Formula; Symmetry; Case; Theory; Remark; Log10 of the equilibrium pairing constant (the pairs' concentration over the product of the lone atoms', all per host atom, in dilute solution at 100 °C); Log10 of the equilibrium pairing constant (the pairs' concentration over the product of the lone atoms', all per host atom, in dilute solution at 400 °C)
Cu; No. 225; substitutional Ag-S pair (both on Cu sites), supercell, N_sites = 108; r2SCAN meta-GGA; "not checked against measurements; only an order of magnitude, with no vibrational entropy"; 1.9; 1.8
Al; No. 225; pair of substitutional manganese (replacing aluminum) and interstitial nitrogen atoms, supercell, N_sites = 108; RPBE on rescaled r²SCAN geometries; "not checked against measurements; may not be converged with the k-mesh; only an order of magnitude, with no vibrational entropy"; 1.8; 1.5
Ru; P63/mmc; Ni-O pair (Ni on Ru's site and interstitial O), 96-site supercell; RPBE on rescaled r²SCAN geometries; "not checked against measurements; only an order of magnitude, with no vibrational entropy"; 8.4; 4.6
NiSi; No. 62; Al_Si–C_Ni pair with C off-center, MnP prototype, 96 atoms in the defect-free supercell; PBEsol on rescaled r²SCAN geometries; "not checked against measurements; may include binding to the vacancy beside C; the interaction reaches far, so further shells and periodic images may matter; only an order of magnitude, with no vibrational entropy"; 4.0; 2.5
Nb; Im-3m; Ta-O pair (Ta on Nb's site and interstitial O), 108-site supercell; r2SCAN meta-GGA; "not checked against measurements; only an order of magnitude, with no vibrational entropy"; 1.3; 1.1
Ir; No. 225; pair of substitutional manganese (replacing iridium) and interstitial hydrogen atoms, supercell, N_sites = 108; PBEsol on rescaled r²SCAN geometries; "not checked against measurements; only an order of magnitude, with no vibrational entropy"; 3.0; 2.2